Calculated properties

amorphous SiO2 with 4.1 OH/nm², reaction O-H* + Ru(cymene)(chd) → O-Ru(cymene)(chd·H)* (Ru(cymene)(chd) = (1,3-cyclohexadiene)(p-cymene)ruthenium), 1.45 nm² supercell, gas pressure 10 Pa
functional: transition-state theory on ωB97M-V//r2SCAN+rVV10
remark: r2SCAN+rVV10 missed its lab check on sticking probabilities; a lower path may exist; one patch of a glass that a learned potential made; the saddle may be that of another motion; the slab has a lower form
Arrhenius activation energy for reaction from the adsorbed state (250 °C): 0.67 eV
decadic logarithm of the rate coefficient in s⁻¹ for reaction out of the adsorbed state at 250 °C: 5.6
lg(k_rev/s⁻¹), T = 250 °C: 7.8
log10 of the forward rate per site in s⁻¹ at 250 °C, ignoring the reverse reaction: 2.9